| Formula | Space group | Case | Method | Remark | Result |
|---|---|---|---|---|---|
| cubic Y2O3 | Ia-3 | vacancy of O next to interstitial H, charge +1, C1 symmetry, local vibrational mode: the 3rd highest of 3 | PBEsol at r²SCAN's lattice | the H fills the vacancy | wave number within the harmonic approximation 827 cm^-1 |
| hafnon (hafnium(IV) silicate) | - | vacancy–P defect pair (VSi–PSi), charge -3, C1 symmetry, local vibrational mode: the only one | PBEsol at r²SCAN's lattice | its lab check passed, but had no case like this; the structure may be metastable in r2SCAN; may lie within the host's longitudinal optical band | wave number within the harmonic approximation 1134 cm^-1 |
| Si(100)-(2×1), with one H on each dimer atom | - | band of the Hf-N stretch of N bonded to two C and Hf (mixed with the rock of CH3 bonded to N; symmetric N-C stretch of CH3 bonded to N; 2 modes per cell) at the reacting site after the step Si-H* + HfCp(NMe2)3 → Si-Hf(C5H5)(NMe2)2* + HNMe2, 1.2 nm² cell | rev-vdW-DF2 | the product may have lower forms | harmonic freq. (intensity-weighted avg.) 526 cm^-1 |
| SiO2(101) (α-cristobalite, 4.9 single silanols/nm²) | - | loss peak (mostly the antisymmetric deformation of CH3 bonded to Si) in the infrared difference spectrum (after less before, reacting groups only, field normal to the surface, 20 cm-1 line width) of the step O-SiMe3* + SiH2Cl2 → O-SiH2Cl* + SiMe3Cl (earlier: SiMe3(NMe2) binds at O-H and loses NMe2 as HNMe2), 1.6 nm² cell | r²SCAN+rVV10 | such values missed their lab check in r2SCAN+rVV10; the product may have lower forms | wave number (harmonic) 1463 cm^-1 |
| amorphous InGaZnO4 surface carrying 6.9 × 10¹⁴ OH/cm² | - | band of the bend of OH bonded to two Zn (the higher in wavenumber of 2 such; one mode per cell) at the reacting site after the step O-H* + HfCl4 → O-HfCl3* + HCl, 1.2 nm² cell | PBEsol | such values missed their lab check in r2SCAN+rVV10; one small patch, and a learned potential made the glass; the product may have lower forms | wave number (harmonic) 829 cm^-1 |
| zinc-blende ZnS | - | H–H defect pair (H_i–H_i), charge 0, D2d symmetry, local vibrational mode: the 3rd highest of 4, mainly a rattling of the whole H2 molecule | PBEsol at r²SCAN's lattice | - | vibrational wavenumber in the harmonic approximation using a cell with 64 sites and a single k point 637 cm^-1 |
| germanium (Ge) | - | B–As defect pair (BGe–AsGe), at the measured lattice, charge 0, C3v symmetry, local vibrational mode: the 2nd highest of 2 | r2SCAN | - | wave number within the harmonic approximation 468 cm^-1; vibrational wavenumber in the harmonic approximation using a cell with 64 sites and a single k point 449 cm^-1; harmonic vibrational frequency with the defect's ¹¹B replaced by ¹⁰B 490 cm^-1 |
| gallium monoarsenide (GaAs) | - | N at an interstitial site (N_i), charge +1, Cs symmetry, local vibrational mode: the 3rd highest of 3 | RPBE at r²SCAN's lattice | the structure may be metastable in r2SCAN; may lie within the host's longitudinal optical band | vibrational wavenumber in the harmonic approximation using a cell with 64 sites and a single k point 312 cm^-1 |
| Mo(110) (clean) | - | band of the Al-O stretch of O bonded to Al, C and two Mo (mixed with the rock of CH3 bonded to C; skeletal bend at Mo bonded to Al, 10 Mo and O; the lower in wavenumber of 2 such; one mode per cell) at the reacting site after the step AlMe2(OiPr) → AlMe(OiPr)* + Me*, 1.1 nm² cell | rev-vdW-DF2 | such values missed their lab check in r2SCAN+rVV10; the product may have lower forms | wave number (harmonic) 413 cm^-1 |
| TiN(111) with a full layer of NH in place of the next N layer | - | band of the bend of NH bonded to three Ti (mixed with the symmetric Ti-N stretch of NH bonded to three Ti; Ti-N stretch of NH bonded to three Ti; the 2nd highest in wavenumber of 3 such; 10 modes per cell), 0.9 nm² cell | r²SCAN+rVV10 | such values missed their lab check in r2SCAN+rVV10; an idealized termination; less sure, as it couples to atoms that were held | harmonic freq. (intensity-weighted avg.) 638 cm^-1; ν̃_harm with H replaced by ²H 556 cm^-1 |
| bixbyite diindium trioxide | - | F–C defect pair (FO–CO), charge +1, C1 symmetry, local vibrational mode: the 2nd highest of 3 | HSE06 at r²SCAN's lattice | its lab check passed, but had no case like this; may lie within the host's longitudinal optical band | wave number within the harmonic approximation 690 cm^-1 |
| hafnium zirconate (HfZrO4) | Pc | W–N defect pair (WHf–NO), polar orthorhombic phase, Hf and Zr in alternate (001) planes, charge +3, at a 3-fold site of O, C1 symmetry, local vibrational mode: the highest of 2, mainly a stretch of W-N | PBEsol at r²SCAN's lattice | its lab check passed, but had no case like this; the structure may be metastable in r2SCAN | wave number within the harmonic approximation 901 cm^-1 |
| wurtzite GaN | P63mc | Be on Ga's site next to interstitial Be, charge +1, Cs symmetry, local vibrational mode: the 3rd highest of 10 | r2SCAN | may lie within the host's longitudinal optical band | wave number within the harmonic approximation 763 cm^-1; harmonic frequency ω with nitrogen-15 substituted for one nitrogen-14 atom at a distance of 1.59 Å from the defect's beryllium 757 cm^-1 |
| bare Al(111) | - | band of the bend of CH bonded to two C and Ru (mixed with the C-C stretch of CH bonded to two C and Ru; the 4th highest in wavenumber of 6 such; 2 modes per cell) at the reacting site after the step RuCp2 → Ru(C5H5)* + C5H5*, 1.1 nm² cell | PBEsol | such values missed their lab check in r2SCAN+rVV10; the product may have lower forms | harmonic freq. (intensity-weighted avg.) 982 cm^-1 |
| hydroxylated α-Al2O3(0001) with a bridging OH density of 15.3 nm⁻² | - | band of the umbrella of CH3 bonded to Si (3 modes per cell) at the reacting site before the step O-SiMe3* + AlMe3 → O-AlMe2* + SiMe4 (earlier: SiMe3(NMe2) binds at O-H and loses NMe2 as HNMe2), 1.4 nm² cell | rev-vdW-DF2 | such values missed their lab check in r2SCAN+rVV10 | harmonic freq. (intensity-weighted avg.) 1217 cm^-1 |
| 3C-SiC | F-43m | C on Si's site next to N on C's site, 3C polytype, charge +1, C3v symmetry, local vibrational mode: the only one, 2-fold degenerate | r2SCAN | may lie within the host's longitudinal optical band | wave number within the harmonic approximation 993 cm^-1; harmonic frequency from the reduced set of displacements used to compare functionals 996 cm^-1 |